{"compound": "hafnium mononitride (HfN)", "space_group": "Fm-3m", "system": "random substitution of nitrogen by carbon, 24% of N sites, equivalent to 12.0 per 100 total lattice sites", "method": "PBEsol", "shortest C–C distance [angstrom]": 3.18, "d_min(C–N) [angstrom]": 3.15, "d_min(C–Hf) [angstrom]": 2.22, "shortest N–N distance [angstrom]": 3.13, "d_min(N–Hf) [angstrom]": 2.23, "shortest Hf–Hf distance [angstrom]": 3.15}
{"compound": "NiAl", "space_group": "Pm-3m", "system": "randomly placed interstitial C atoms, 6.1 per 100 lattice sites, begun on the site that a learned potential chose", "method": "PBEsol", "remark": "the interstitials may not be on their most stable site; many interstitials left their starting site", "shortest C–C distance [angstrom]": 2.87, "d_min(C–Al) [angstrom]": 1.90, "d_min(C–Ni) [angstrom]": 1.79, "shortest Al–Al distance [angstrom]": 2.62, "d_min(Al–Ni) [angstrom]": 2.30, "shortest Ni–Ni distance [angstrom]": 2.36}